When an O atom (neighbours Ga at 1.80 Å (which has 4 O), Zn at 1.91 Å (4 O), In at 2.10 Å (5 O)) in amorphous InGaZnO4 of low density (4.75 g/cm³) (defect-free, quenched sample 2, 1 eV broadening, energy scale calibrated to ZnO's measured peak) is calculated with r²SCAN with half a core hole (remark: such values missed their lab check; a learned potential made the glass), the O K-edge XANES onset energy at σ = 0.25 Mb is 531.97 eV, the center of gravity of the O K-edge absorption from 528 to 548 eV is 539.05 eV, the O K-edge XAS peak position (1st of 2 peaks) is 536.0 eV and the O K-edge photoabsorption peak location (no. 2 of 2) is 544.9 eV.